We ran PET-MAD-S 1.6 (machine-learned potential) on LaAu5F8 in I-4m2 (remark: without LO-TO splitting) and found that its highest zone-center phonon is 468 cm⁻¹.

When Zn6S5Te in Cm, No. 8 is calculated with r2SCAN (remark: without LO-TO splitting), the highest zone-center phonon is 337 cm⁻¹.

We ran r2SCAN+D3(BJ)-ATM on thortveitite (scandium disilicate) in C2/m, No. 12 (+1% [001] uniaxial strain) (remark: without LO-TO splitting) and found that its highest zone-center phonon is 1162 cm⁻¹.

We ran HSE06 on D03 GaFe3 (remark: without LO-TO splitting) and found that its highest zone-center phonon is 259 cm⁻¹.

We ran r2SCAN on Pd2RaBaO6 in P3m1, No. 156 (remark: without LO-TO splitting) and found that its highest zone-center phonon is 601 cm⁻¹.

When Ga2HgS2Se2 in C2, No. 5 (at p = 3 GPa) is calculated with PBEsol (remark: without LO-TO splitting), the highest zone-center phonon is 359 cm⁻¹.

When CaZnF5 in C2/c is calculated with r2SCAN (remark: without LO-TO splitting), the highest zone-center phonon is 575 cm⁻¹.

We ran r2SCAN+rVV10 on Pt2Se2ClF3 in P1, No. 1 (with the lattice vectors of Pt2Te2ClF3) (remark: without LO-TO splitting) and found that its highest zone-center phonon is 507 cm⁻¹.